Calculated properties

Formula	System	Functional	Remark	Result
OH-covered a-SiO2 with 4.1 OH nm⁻²	reaction O-H* + O-Hf(C5H5)(NMe2)2* → (O)2Hf(C5H5)(NMe2)* + HNMe2 (later ligand exchange; following O-H* + HfCp(NMe2)3 → O-Hf(C5H5)(NMe2)2* + HNMe2; the grafted Hf is bonded to one O of the surface), slab model with a 1.45 nm² lateral cell	transition-state theory on r²SCAN+rVV10	this method missed its lab check on barriers; one patch of a glass that a learned potential made	lg(k/s⁻¹) at 100 °C 9.4; lg(k/s⁻¹) at 200 °C 10.1; lg(k/s⁻¹) at 300 °C 10.5; lg(k/s⁻¹) at 400 °C 10.9
clean 2×1-reconstructed Si(001) with two top layers of Ge	reaction SiH2Cl2(g) → SiHCl2* + H* (dissociative adsorption) at the two atoms of one dimer (bare Ge and bare Ge), slab model with a 2.36 nm² lateral cell	transition-state theory on rev-vdW-DF2//r²SCAN+rVV10	r2SCAN+rVV10 missed its lab check on barriers	log10(k/s⁻¹) from the adsorbed state at 800 °C 8.5; log10(k/s⁻¹) from the adsorbed state at 1000 °C 9.0